a-InGaZnO4 at a low density of 4.75 g/cm³, O atom (bonded to 3 In and 1 Zn; 3.03 Å from the defect) at an O vacancy holding one H (charge -1; as H on metal; the missing O was bonded to 3 In; nearest metals In at 2.0 Å, In at 2.2 Å, In at 2.3 Å, Ga at 3.2 Å and Zn at 3.6 Å) / r2SCAN (remark: not checked against measurements; a learned potential made the glass; it may ionize in a larger cell; metals trap two of the electrons, and in HSE06 such forms are almost never as stable as charge +1; without the cell's charged background, about 0.2 eV higher per unit of positive charge; with the core hole its sign may differ) / initial-state O 1s core-level binding energy shift relative to the O average in the defect-free film 0.14 eV / initial-state O 1s core-level binding energy shift relative to the same atom in the defect-free structure 0.03 eV
amorphous SiO2 with 4.1 OH per 100 Å² of surface, methanesulfonic acid adsorbed, 1.45 nm² cell / transition-state theory on ωB97M-V//r2SCAN+rVV10 (remark: not checked against measurements; one patch of a glass that a learned potential made; the slab has a lower form) / molecular desorption activation energy from the local Arrhenius slope at 250 °C 1.17 eV / common logarithm of k_des in s⁻¹ for the molecularly adsorbed species leaving intact at 150 °C 4.3 / common logarithm of k_des in s⁻¹ for the molecularly adsorbed species leaving intact at 250 °C 7.0 / common logarithm of k_des in s⁻¹ for the molecularly adsorbed species leaving intact at 350 °C 8.8 / common logarithm of k_des in s⁻¹ for the molecularly adsorbed species leaving intact at 450 °C 10.0
an isolated pair of neutral Ba and Lu atoms, lowest electronic state found, spin-unrestricted / scalar-relativistic LDA (remark: unlike r2SCAN's) / difference between the numbers of majority- and minority-spin electrons at 0.5 Å 3 / difference between the numbers of majority- and minority-spin electrons at 1.3 Å 1 / difference between the numbers of majority- and minority-spin electrons at 1.4 Å 3 / difference between the numbers of majority- and minority-spin electrons at 1.5 Å 3 / difference between the numbers of majority- and minority-spin electrons at 2.2 Å 1
amorphous HfO2 with 6.7 OH per 100 Å² of surface, reaction [C4H9O3P]H* + HfCl4 → [C4H9O3P]HfCl3* + HCl at a full inhibitor layer of butylphosphonic acid (bound by BuPO3H2 + OH* → PC4H10O3* + H2O; 3.3 per nm²), less one molecule per cell,, 1.19 nm² cell, gas at 10 Pa / transition-state theory on rev-vdW-DF2//r2SCAN+rVV10 (remark: not checked against measurements; one patch of a glass that a learned potential made; the reference layer relaxed to a lower form; with estimated vibrations) / log10(r_net / s⁻¹) per site at 150 °C, competing reactions neglected 2.6 / log10(r_net / s⁻¹) per site at 250 °C, competing reactions neglected 3.9 / log10(r_net / s⁻¹) per site at 350 °C, competing reactions neglected 3.7
trimethylindium on a clean molybdenum (110) surface, coverage 0.89 per nm², intact / rev-vdW-DF2 (remark: partly dissociated, with a bond stretched by over 18%; at best metastable, as a reacted form is lower in r2SCAN+rVV10) / shortest bond from adsorbate C to surface Mo 2.21 angstrom